Boltzmann equation in r2SCAN+U+rVV10 run on V₂Te₂O₇F₂ in P1̄ (remark: without scattering by spins) finished: lowest directional κL at 300 K (r2SCAN+U, phonon BTE) = 1.08 W m⁻¹ K⁻¹, Tr(κph)/3 at 300 K from the phonon Boltzmann equation at the r2SCAN+U level = 2.03 W m⁻¹ K⁻¹